Calculated properties

Formula  Symmetry  Case  Functional  Remark  Result
W(110) (clean)  -  band of the Mo-O stretch of O bonded to Mo and W (mixed with the W-O stretch of O bonded to Mo and W; one mode per cell) at the reacting site after the step MoO2Cl2 → MoOCl2* + O*, cell covering 1.1 square nanometres  rev-vdW-DF2  such values missed their lab check in r2SCAN+rVV10; the product may have lower forms  wave number (harmonic) 618 cm^-1
α-cristobalite SiO2(101) with 4.9 single silanols per nm²  -  band of the C-H stretch of CH bonded to two C and O (one mode per cell) at the reacting site after the step O-HfCl3* + iPrOH → O-HfCl2(OiPr)* + HCl (earlier: HfCl4 binds at O-H and loses Cl as HCl), 1.6 nm² cell  DFT-PBEsol  such values missed their lab check in r2SCAN+rVV10; another conformer than in r2SCAN+rVV10; the product may have lower forms  wave number (harmonic) 2915 cm^-1
amorphous InGaZnO4 with no adsorbates  -  band of the antisymmetric deformation of CH3 bonded to Ga (2 modes per cell) at the reacting site after the step AlMe2* → AlMe* + Me* (earlier: AlMe3 monomer dissociates at its bond to Me), cell covering 1.2 square nanometres  r2SCAN+rVV10  such values missed their lab check in r2SCAN+rVV10; one small patch, and a learned potential made the glass; the product may have lower forms  harmonic vibrational frequency (intensity-weighted average) 1442 cm^-1; harmonic frequency with H replaced by D 1041 cm^-1
wurtzite ZnO  P63mc  N on O's site next to S on O's site, charge +2, C1 symmetry, local vibrational mode: the 2nd highest of 4, shared by the defect's S and N, in a phonon gap  PBEsol at r2SCAN's lattice  its lab check passed, but had no case like this  wave number within the harmonic approximation 371 cm^-1
Ru(0001), with a quarter layer of O in hcp hollows (2×2)  -  band of the umbrella of CH3 bonded to N (mixed with the antisymmetric deformation of CH3 bonded to N; one mode per cell) at the reacting site after the step SiMe3(NMe2) → SiMe3* + NMe2*, 1.0 nm² cell  rev-vdW-DF2  such values missed their lab check in r2SCAN+rVV10; the product may have lower forms  wave number (harmonic) 1377 cm^-1
hydroxylated MgO(111), with 13.1 bridging OH per nm²  -  band of the antisymmetric Hf-N stretch of N bonded to two C and Hf (mixed with the rock of CH3 bonded to N; one mode per cell) at the reacting site after the step O-H* + Hf(NMe2)4 → O-Hf(NMe2)3* + HNMe2, 0.9 nm² cell  rev-vdW-DF2  such values missed their lab check in r2SCAN+rVV10; the product may have lower forms  wave number (harmonic) 482 cm^-1
zinc-blende Si0.5Ge0.5  -  B-O pair (B_Ge–O_i), an ordered alloy, charge -1, Cs symmetry, local vibrational mode: the 3rd highest of 11, an asymmetric Si-B-Si stretch  PBEsol at r2SCAN's lattice  -  harmonic mode frequency ω (64-site supercell, Brillouin zone sampled at one point) 610 cm^-1
aminated monoclinic HfO2(001), with 3.8 bridging NH2 and 3.8 bridging OH per nm²  -  band of the rock of NH2 bonded to two Hf (2 modes per cell) at the reacting site before the step N-H* + MoO2Cl2 → N-MoO2Cl* + HCl, 1.1 nm² cell  r2SCAN+rVV10  such values missed their lab check in r2SCAN+rVV10  harmonic vibrational frequency (intensity-weighted average) 583 cm^-1
monoclinic ZrO2  P21/c  C on O's site next to Ga on Zr's site, charge +1, at a 3-fold site of O, C1 symmetry, local vibrational mode: the 2nd highest of 2, an asymmetric O-C-O stretch  HSE06 at r2SCAN's lattice  its lab check passed, but had no case like this; the structure may be metastable in r2SCAN  wave number within the harmonic approximation 941 cm^-1
2H-MoS2  P63/mmc  Se on S's site next to interstitial H, 2H polytype, at the measured lattice, charge -1, Cs symmetry, local vibrational mode: the highest of 3, mainly a stretch of S-H  RPBE  rough, as the stretch pulls hard on its neighbours  wave number within the harmonic approximation 1599 cm^-1
β-Si3N4(0001) with NH2 and NH coverages of 6.0 and 6.0 nm⁻²  -  band of the scissor of NH2 bonded to Hf and Si (3 modes per cell) at the reacting site after the step N-H* + HfI4 → N-HfI3* + HI, cell covering 1.5 square nanometres  rev-vdW-DF2  such values missed their lab check in r2SCAN+rVV10; the product may have lower forms  harmonic vibrational frequency (intensity-weighted average) 1492 cm^-1
C  Fd-3m  O-Sn pair (O_C–Sn_C), charge -2, C1 but nearly Cs symmetry, local vibrational mode: the only one found about its light atoms, mainly a stretch of C-O  RPBE at r2SCAN's lattice  -  wave number within the harmonic approximation 1625 cm^-1
Mo(110) (clean)  -  band of the antisymmetric Mo-O stretch of O bonded to three Mo (the higher in wavenumber of 2 such; one mode per cell) at the reacting site after the step OMe* → O* + CH3* (earlier: OMe is adsorbed alone), cell covering 1.1 square nanometres  r2SCAN+rVV10  such values missed their lab check in r2SCAN+rVV10; the product may have lower forms  wave number (harmonic) 417 cm^-1; harmonic frequency with H replaced by D 417 cm^-1
Rh(111) (clean)  -  band of the Mo-O stretch of O bonded to Mo (one mode per cell) at the reacting site after the step MoO2Cl* → MoO2* + Cl* (earlier: MoO2Cl2 dissociates at its bond to Cl), cell covering 1.0 square nanometres  DFT-PBEsol  such values missed their lab check in r2SCAN+rVV10; the product may have lower forms  wave number (harmonic) 961 cm^-1
otherwise clean Si(001)-2×1  -  band of the bend of CH bonded to three Si (2 modes per cell) at the reacting site before the step Cl* + H* → HCl(g) (at neighbouring atoms of two dimers in one row (Si-Cl and C-H)), 2.4 nm² cell  DFT-PBEsol  -  harmonic vibrational frequency (intensity-weighted average) 882 cm^-1
hydroxylated anatase TiO2(001), with 4.7 terminal OH per nm²  -  band of the bend of OH bonded to Ti (mixed with the Ti-O stretch of OH bonded to Ti; the 4th highest in wavenumber of 4 such; one mode per cell), cell covering 1.3 square nanometres  DFT-PBEsol  such values missed their lab check in r2SCAN+rVV10; the real surface's full reconstruction is left out; less sure, as it couples to atoms that were held  wave number (harmonic) 610 cm^-1
2×1-reconstructed (100) face of germanium with each row consisting of identically oriented SH–Ge–Ge–H dimers  -  band of the Ge-S stretch of SH bonded to Ge (one mode per cell) at the reacting site after the step S-H* + MoO2Cl2 → S-MoO2Cl* + HCl, cell covering 1.3 square nanometres  r2SCAN+rVV10  the product may have lower forms  wave number (harmonic) 380 cm^-1; harmonic frequency with H replaced by D 372 cm^-1
wurtzite GaN  P63mc  B on Ga's site next to O on N's site, charge +1, Cs symmetry, local vibrational mode: the 10th highest of 10, in a phonon gap  DFT-r2SCAN  its lab check passed, but had no case like this  wave number within the harmonic approximation 353 cm^-1
α-quartz GeO2  P3_121  P-vacancy pair (P_Ge–Va_O), charge -1, C1 symmetry, local vibrational mode: the 2nd highest of 7, mainly a stretch of O-P  HSE06 at r2SCAN's lattice  its lab check passed, but had no case like this  wave number within the harmonic approximation 1087 cm^-1
bare Ir(111)  -  band of the bend of CH bonded to two C and Pt (the 4th highest in wavenumber of 4 such; one mode per cell) at the reacting site after the step Pt(MeCp)Me3 → C9H15Pt* + H* (Pt(MeCp)Me3 dissociates at a C-H bond of the ring's methyl), 1.0 nm² cell  rev-vdW-DF2  such values missed their lab check in r2SCAN+rVV10; the product may have lower forms  wave number (harmonic) 797 cm^-1
BN  F-43m  H-H pair (H_i–H_i), charge 0, C3v symmetry, local vibrational mode: the highest of 3, mainly a stretch of N-H  HSE06 at r2SCAN's lattice  -  wave number within the harmonic approximation 3935 cm^-1
A-type La2O3  -  Al-H pair (Al_La–H_i), charge +1, C1 but nearly Cs symmetry, local vibrational mode: the highest of 7, mainly a stretch of O-H  HSE06 at r2SCAN's lattice  -  wave number within the harmonic approximation 3651 cm^-1
w-AlN  -  Si-vacancy pair (Si_Al–Va_Al), charge +1, C1 symmetry, local vibrational mode: the only one, mainly a stretch of N-Si  RPBE at r2SCAN's lattice  the ground state's spin is unsure; may lie within the host's longitudinal optical band  wave number within the harmonic approximation 873 cm^-1
(0001)-oriented α-Al2O3 with a hydroxylated surface (15.3 bridging OH sites/nm²)  -  band of the bend of OH bonded to two Al (the lower in wavenumber of 2 such; 2 modes per cell) at the reacting site before the step O-H* + Ru(EtCp)2 → O-Ru(EtCp)* + EtCpH, cell covering 1.4 square nanometres  r2SCAN+rVV10  such values missed their lab check in r2SCAN+rVV10; less sure, as it couples to atoms that were held  harmonic vibrational frequency (intensity-weighted average) 789 cm^-1; harmonic frequency with H replaced by D 626 cm^-1